{"compound": "La3ZnGaSe7", "space_group": "P63, no. 173", "system": "Al atom occupying a Zn lattice site", "method": "r²SCAN+rVV10 with HSE06 band edges", "zero phonon line (electron capture at charge +1) [eV]": 1.24, "relaxation energy (electron capture at charge +1) [eV]": 0.57, "mean phonon energy (electron capture at charge +1) [meV]": 15, "lower bound on the Huang Rhys factor (electron capture at charge +1)": 37.6, "classical barrier to nonradiative capture (electron capture at charge +1) [eV]": 0.19, "emission peak if radiative (electron capture at charge +1) [eV]": 0.67}